Simulation summary

With optB88-vdW//rev-vdW-DF2, we obtain for Cl loss from adsorbed SiHCl3 to give SiHCl2* and Cl* on the Co/Si termination of CoSi(100) in the presence of preadsorbed Si (13.7 atoms nm⁻²) (lateral cell area: 1.17 nm²) (remark: not checked against measurements) an energy of reaction with all species adsorbed separately of -1.10 eV.
With r²SCAN, we obtain for a substitutional Al impurity at the Si site adjacent to a substitutional Mg impurity at the Si site in α-quartz SiO2 (ground-state configuration in each charge state) (remark: the pair may not be bound; the supercell may bias an open shell's anisotropy; not checked against measurements) a dE_f/dε_∥ ((001) biaxial strain, tension positive, charge state -2, E_F = E_VBM) of -124 meV/%, a strain derivative of the defect formation energy for uniaxial stress along [100] (tensile strain positive), charge state -2, E_F at the VBM, minimum over defect orientations of -77 meV/% and a strain coefficient of the formation energy (tension positive) for uniaxial loading along [100] with free lateral relaxation, most positive over orientations, charge -2, Fermi level at E_V of -24 meV/%.
Calculations on the aqueous conversion of [Hf(C2H4NO2)(C2H5NO2)(OH)(H2O)3]²⁺ (pentagonal bipyramidal, singlet, ligand bound by 1 amine N and 2 carboxyl O, protonated at amine N) to [Hf(C2H4NO2)(C2H5NO2)(OH)(H2O)4]²⁺ (dodecahedral, singlet, ligand bound by 1 amine N and 2 carboxyl O, protonated at amine N) (balanced by liquid water; ligand, in any protonation state: glycinate) with r2SCAN-D4/SMD//B3LYP-D4 with no outer waters (remark: not checked against measurements) yield a ΔG° at 25 °C of 12.5 kJ/mol.
Calculations on a substitutional Mg impurity at the Hf site adjacent to a substitutional Nb impurity at the Hf site in baddeleyite-type HfO2 (charge -2, spin 1/2, about C1 symmetry, nucleus: Hf with 7 O at 1.99 to 2.28 Å, 3.38 Å from the atom with the most spin) with r2SCAN on HSE06 geometries yield a Voronoi atomic spin population ρ of 0.012 electrons.